Simulation summary

crystal & space group & method & formation energy [eV atom⁻¹] \\
\hline
Sc5Pt2In4 & Pbam & r2SCAN meta-GGA & -0.90 \\